Simulation summary

Hf$_2$ZrNbO$_8$ [Pmm2], +1% (001) biaxial strain
functional: PBEsol
E$_{strained}$ − E$_{unstrained}$: 3.779 meV/atom
⟨σ$_∥$⟩ (tension positive): 5.891 GPa

Al2Cu [P-3m1], +4.5% biaxial strain in the (11-20) plane
functional: EAM (force field)
remark: doubtful: it relaxed to a cell whose proportions differ from the given one's by over 8%
E$_{strained}$ − E$_{unstrained}$: 25.99 meV/atom
⟨σ$_∥$⟩ (tension positive): 5.173 GPa

ZnTe, +2% (001) biaxial strain
functional: PBEsol
E$_{strained}$ − E$_{unstrained}$: 3.624 meV/atom

SnS$_2$, two-dimensional structure, uniaxial Δa/a$_0$ = +1.6% at fixed transverse dimensions, with a the shortest lattice vector
functional: PET-OMat-S (machine-learned potential)
E$_{strained}$ − E$_{unstrained}$: 2.021 meV/atom
uniaxial stress (tension positive): 1.014 N/m